DFT results

Q: What does r2SCAN meta-GGA give for MoTaN<sub>2</sub> (space group #194)?
A: The formation enthalpy is -0.90 eV/atom.

Task: estimate the r2SCAN meta-GGA result for Co5InGa4 (space group P4/mmm).
Answer: formation enthalpy -0.10 eV/atom

Q: What does DFT (PBE) give for BaNi2S2 (space group I4/mmm)?
A: The formation enthalpy is -0.89 eV/atom.

Q: What does r²SCAN+rVV10 give for Ti<sub>2</sub>CsCl<sub>7</sub> (space group #11)?
A: The formation enthalpy is -2.12 eV/atom.

Q: What does r2SCAN meta-GGA give for AlCo<sub>8</sub> (space group #148)?
A: The formation enthalpy is -0.09 eV/atom.

Task: estimate the r2SCAN meta-GGA result for TiMgSrO<sub>4</sub> (space group #13).
Answer: formation enthalpy -3.19 eV/atom

Q: What does r²SCAN+rVV10 give for Cs4Pt2O (space group C2/m)?
A: The formation enthalpy is -0.42 eV/atom.

Task: estimate the DFT (PBE) result for PtO2 (space group P-3m1) (no spin).
Answer: formation enthalpy -0.48 eV/atom
When PtO2 (phase not stated) is measured, the formation enthalpy is -134 kJ/mol (298 K).

Q: What does r2SCAN meta-GGA give for Ni<sub>5</sub>Li<sub>3</sub>Si<sub>2</sub> (space group #166)?
A: The formation enthalpy is -0.37 eV/atom.

Task: estimate the r²SCAN+rVV10 result for RaRb<sub>2</sub>Br<sub>4</sub> (space group #122).
Answer: formation enthalpy -2.22 eV/atom

Task: estimate the DFT (PBE) result for Mo<sub>6</sub>LaSe<sub>8</sub> (space group #148).
Answer: formation enthalpy -0.76 eV/atom

Task: estimate the r²SCAN+rVV10 result for K4ZnP2 (space group R-3m).
Answer: formation enthalpy -0.52 eV/atom

Q: What does r2SCAN meta-GGA give for BiNa<sub>5</sub>O<sub>4</sub> (space group #8)?
A: The formation enthalpy is -1.41 eV/atom.

Task: estimate the DFT (PBE) result for AlScO (space group #129).
Answer: formation enthalpy -1.94 eV/atom

Task: estimate the r²SCAN+rVV10 result for InAlN2 (space group I-42d).
Answer: formation enthalpy -0.88 eV/atom

Task: estimate the DFT (PBE) result for TlRbO<sub>2</sub> (space group #166).
Answer: formation enthalpy -0.95 eV/atom